First-principles data

α-cristobalite SiO2(101) with 4.9 single silanols per nm², B atom (in B2H5; bonded to 4 H and B) of the adsorbed product of the step O-H* + B2H6 → O-B2H5* + H2, coverage 0.61 per nm²
functional: r²SCAN ΔSCF on r²SCAN+rVV10 geometries
remark: its lab check passed, but had no case like this; the product may have lower forms
binding energy Eb of the boron 1s level with respect to the vacuum level of the surface without adsorbates (calibrated to one measured line): 195.55 eV